DFT results

Within DFT (LDA), ZnMn2O4 (space group Imma, #74) (-0.5% isotropic strain within the (001) plane) is found to have a largest single-site spin moment (m_max) of 4.470 μ_B.

Within SevenNet-l3i5 (machine-learned potential), MoCrO4 (space group Cmmm) (remark: doubtful: it relaxed to a cell whose proportions differ from the given one's by over 8%) is found to have a volume per atom of 11 Å3/atom.

A two-dimensional (2D) nanosheet of BSb (isotropic in-plane strain of +1.2%) was studied in DFT-PBE, where its VBM depth below vacuum equals 4.6 eV.

Experiment gives FePt2Ni (ferronickelplatinum, P4/mmm) a density of 15.39 g/cm³ (calculated from X-ray cell). Within DFT-PBEsol, FePt2Ni (space group P2/m) is found to have a density of 15.77 g/cm3, a mean nearest-neighbour (NN) spacing of 2.619 Å, a cell length a of 4.526 Å, a b-axis lattice constant of 2.693 Å, a c-axis lattice parameter of 4.652 Å and a conventional-cell β of 110.4 degrees.

Within rSCAN, LaScO3 (space group P3m1, #156) (remark: doubtful: it includes the strain energy of another functional's geometry) is found to have a heat of formation of -3.7 eV/atom.

Co2Cu3 (space group R-3m, #166) was studied in SevenNet-l3i5 (machine-learned potential), where its volume per atom equals 12 Å3/atom.

Within DFT-PBEsol, Ba2TiSnO6 (space group P4/mmm) (-1.2% uniaxial strain along [001]) is found to have a calculated direct gap E_g,dir of 2.902 eV.

Within PBE+D3(BJ), W3MoS2Se6 (space group Pm) (-1.5% uniaxial strain along [010]) is found to have an energy relative to the unstrained structure of 2.888 meV atom⁻¹ and a σ (uniaxial, tension positive) of -3.179 GPa.

Within DFT (LDA), HfTaNb2N4 (space group P2/m) is found to have a calculated band gap of 0.0 eV.

Within DFT-PBEsol, L12 Pt3Al is found to have a density of states N(E) averaged over approximately E_F ± 0.2 eV of 0.654 states/eV per atom and a mean magnitude of the group velocity on the Fermi surface of 3.866 10⁵ m/s.

Measurements on unstrained Nb3Al (Pm-3n) find a density of 7.2 g/cm³. A15 Nb3Al (space group Pm-3n) (-0.5% biaxial strain in the (110) plane) was studied in DFT-r2SCAN, where its density equals 7.304 g/cm3, its mean nearest-neighbour (NN) spacing equals 2.654 Å, its min. Nb–1NN distance equals 2.577 Å, its longest Nb–X distance (X = first-shell neighbor) equals 3.239 Å and its perpendicular strain ε_⊥ along the (110) normal equals 1.019 %.

InAl5N6 (space group R3) was studied in DFT-PBEsol, where its calculated direct gap E_g,dir equals 2.885 eV.

Within DFT-PBE, Mg3ZnSSe3 (space group R3m, #160) is found to have a density of 3.368 g/cm3, a mean nearest-neighbour (NN) spacing of 2.471 Å, a cell length a of 8.291 Å, a c-axis lattice parameter of 10.12 Å and a mean bond length between the Mg site and its 4 nearest neighbours of 2.557 Å.

Within DFT (LDA), Sn2S3Se (space group Cm) (Cm order with 42% unlike pairs) is found to have a volume per atom of 23 Å3/atom.

W3AlC2 (space group P63/mmc) (+2.25% shear strain between [11-20] and [0001]) was studied in PET-OMAD-S (machine-learned potential), where its energy relative to the unstrained structure equals 2.279 meV atom⁻¹ and its σ_shear equals 2.650 GPa.

Within DFT-PBE, ordered Sn0.125Si0.875C (space group P3m1, #156) (+6.75% shear, axes [11-20] and [0001]) is found to have a direction-averaged hole mass m_h (harmonic mean) of 0.637 mₑ, an energy relative to the unstrained structure of 20.93 meV atom⁻¹ and a σ_shear of 8.822 GPa.